According to r²SCAN+rVV10, the band of the rock of CH3 bonded to Si (mixed with the antisymmetric Si-C stretch of CH3 bonded to Si; the 3rd highest in wavenumber of 3 such; 2 modes per cell) at the reacting site after the step SiMe3(NMe2) → SiMe3* + NMe2* on clean p(2×2)-reconstructed Si(100) surface with asymmetric dimers (cell area 1.2 nm²) (remark: the product may have lower forms) has a share of the named motion in the band of 76 %.

According to r²SCAN+rVV10, the band of the bend of OH bonded to Si (mixed with the motion of the slab's own bonds; Si-O stretch of OH bonded to Si; 2 modes per cell) at the reacting site before the step O-H* + Hf(NEtMe)4 → O-Hf(NEtMe)3* + HNEtMe on α-cristobalite SiO2(101) with 4.9 single silanols per nm² (1.6 nm² cell) has a share of the named motion in the band of 54 %.